{"compound": "InClF₂", "space_group": "P4₂/mnm, no. 136", "method": "r2SCAN+rVV10", "position of the hole polaron level relative to the valence band edge [eV]": 2.47, "energy gain upon hole self-trapping [eV]": 0.85, "hole polaron hopping barrier [eV]": 0.145}
{"compound": "tantalum heminitride (Ta₂N)", "space_group": "P-3m1, no. 164", "lab value": "Ta2N (P63/mmc): cohesive energy = 7.98 eV per atom (atomization enthalpy at 298 K, thermochemical cycle); Ta2N (hexagonal, P63/mmc): density = 15600 kg/m³", "method": "DFT (r2SCAN)", "mass per unit volume [g/cm³]": 15.58, "cohesive energy per atom [eV/atom]": 7.81, "total density of states (TDOS) at EF [per eV per atom]": 0.374}
{"compound": "Hg2GeSiP4", "space_group": "I-4", "method": "hybrid DFT (HSE06)", "theoretical VBM–CBM gap [eV]": 1.42}
{"compound": "rubidium nickel oxide (Rb₂NiO₂)", "space_group": "I4/mmm, no. 139", "method": "r2SCAN+U", "mass per unit volume [g/cm³]": 3.85, "energy above the convex hull of competing phases [meV/atom]": -57}
{"compound": "Pb₄Se₃S", "space_group": "P4/mmm, no. 123", "system": "neutral Pb vacancy (V_Pb), Pb-rich chemical potentials", "method": "r2SCAN+rVV10", "formation energy [eV]": 1.82}
{"compound": "NdBi2TiNbO9", "space_group": "P21", "method": "DFT (r2SCAN)", "shear elastic modulus [GPa]": 61, "modulus of elasticity [GPa]": 148}
{"compound": "strontium copper arsenide (SrCu₃As₂)", "space_group": "P-3m1, no. 164", "method": "r2SCAN+rVV10", "formation enthalpy [eV/atom]": -0.45}
{"compound": "cesium gold telluride (CsAuTe)", "space_group": "Pmma, no. 51", "method": "hybrid DFT (HSE06)", "theoretical VBM–CBM gap [eV]": 1.80}
{"compound": "intermetallic CaAuSn", "space_group": "Imm2, no. 44", "method": "DFT (r2SCAN)", "shear elastic modulus [GPa]": 34, "modulus of elasticity [GPa]": 86}
{"compound": "magnesium zinc tin oxide (MgZnSn₂O₆)", "space_group": "R3, no. 146", "method": "hybrid DFT (HSE06)", "theoretical smallest valence-to-conduction band separation at the same k-point [eV]": 3.96}
{"compound": "Cu2BeSnTe4", "space_group": "Pc", "method": "r2SCAN+rVV10", "shear elastic modulus [GPa]": 28, "modulus of elasticity [GPa]": 71}
{"compound": "Ba₇SrAs₁₆S₃₂", "space_group": "P1, no. 1", "method": "HSEsol", "theoretical VBM–CBM gap [eV]": 2.73}
{"compound": "hafnium tantalum selenide (HfTaSe₄)", "space_group": "C2/m, no. 12", "method": "r2SCAN+rVV10", "net spin moment [μ_B/atom]": 0.00}
{"compound": "SnC₆P₂H₁₈Cl₄", "space_group": "P2₁/c, no. 14", "system": "(11-1) surface plane", "method": "r2SCAN+rVV10", "E_surf [J/m2]": 0.14}
{"compound": "MgZn2Te3", "space_group": "Cc", "method": "the study of doping limits (r2SCAN, against HSE06's band edges)", "depth of the n-type pinning level below the bottom of the conduction band [eV]": 0.38, "p-type doping limit above the VBM [eV]": -0.23}
{"compound": "titanium tin oxide (Ti₅Sn₅O₁₄)", "space_group": "P1, no. 1", "method": "DFT-PBEsol", "shear elastic modulus [GPa]": 31, "modulus of elasticity [GPa]": 78}